Computed values

Mo$_3$RhPt$_2$ (P4/mmm, No. 123) by PET-OMat-S (machine-learned potential) → elastic constant C44 176.6 GPa, Poisson's ratio (Hill average) 0.279, longitudinal speed of sound in a polycrystal 5.571 km/s, transverse speed of sound in a polycrystal 3.085 km/s, elastic Debye temperature 413.5 K
MgCd$_2$O$_3$ (Cc, No. 9) by SCAN+rVV10 (remark: doubtful: it includes the strain energy of another functional's geometry) → energy of formation -1.78 eV/atom